DFT results

- monoclinic C4OsSc3 [C2/m, No. 12]: r2SCAN meta-GGA bulk modulus 202 GPa